Computed values

ZrNiRh2 (P4/mmm)
functional: r2SCAN
mean atoms-in-molecules (AIM) basin volume for Zr: 11.8 Å^3
mean atoms-in-molecules (AIM) basin volume for Ni: 12.5 Å^3
mean atoms-in-molecules (AIM) basin volume for Rh: 16.9 Å^3

PtMnBa₂O₆ (P3̄m1, No. 164)
functional: r2SCAN+U shifted to the HSE06 gap
refractive index extrapolated to infinite wavelength: 2.21
high-frequency dielectric constant ε∞: 4.88
589 nm refractive index: 2.30
zero-frequency electronic birefringence Δn(0): 0.275
birefringence Δn at 589 nm: 0.320
Abbe value: 18

SrYO₄B (Pnma, No. 62)
functional: r2SCAN
elastic stiffness C44: 29.4 GPa
elastic stiffness C55: 78.4 GPa
elastic stiffness C66: 33.1 GPa

MgVSn4 (I4/mcm)
functional: r2SCAN
magnetic moment on the vanadium atom: 2.33 Bohr magnetons

GaFe₄V₃ (R3̄m, No. 166)
functional: r2SCAN
reflectance at 450 nm: 53 %
reflectance at 550 nm: 48 %
reflectance at 633 nm: 51 %
reflectance at 650 nm: 52 %

FeGa5 (I4/mcm)
functional: r2SCAN
magnetic moment on the iron atom: 1.78 Bohr magnetons

BaCuZnP2 (C2/m)
functional: r2SCAN
λ at the reflectance dip: 740 nm
reflectance at the local minimum of the reflection spectrum: 26 %

In₂Ag₇Mg₃ (I4/mmm, No. 139)
functional: r2SCAN
volume per atom: 18 Å^3/atom

MgBa (Imma, No. 74)
functional: r2SCAN
Vzz at the Ba nucleus: -2.92 ×10²¹ V/m²
η of the EFG at Ba: 0.06
magnitude of the Ba quadrupole coupling constant: 16.6 MHz
Ba NQR frequency ν_NQR (highest line): 8.33 MHz
Vzz at the Mg nucleus: -0.28 ×10²¹ V/m²
η of the EFG at Mg: 0.82

In₃PdMg₃ (P6₃/mmc, No. 194)
functional: r2SCAN
unscreened Drude ħω_p: 5.83 eV
minimum principal-axis bare plasma energy ħω_p,min: 5.38 eV
lowest plasmon energy ħω_pl: 11.71 eV
localised surface plasmon Q factor (−ε1/ε2) for 633 nm light: 0.81
percentage of solar radiation absorbed by an opaque slab: 22 %
daylight transmission at 10 nm thickness: 15 %

AlCaKTe₃ (Cmcm, No. 63)
functional: r2SCAN+rVV10
splitting of the top two valence bands: 0.00 eV

FeSeCl₇ (P1, No. 1)
functional: r2SCAN+U+rVV10 shifted to the HSE06 gap
refractive index extrapolated to infinite wavelength: 2.01
high-frequency dielectric constant ε∞: 4.04
589 nm refractive index: 2.11
zero-frequency electronic birefringence Δn(0): 0.044
birefringence Δn at 589 nm: 0.049
Abbe value: 13